Simulation summary

tetragonal ZnF₂, uniaxially strained by +3% along [001], zero transverse strain by GW (G0W0@PBE) → theoretical E_g (direct) 6.814 eV; vs observed: unstrained ZnF2 (P42/mnm): band gap 7.0 eV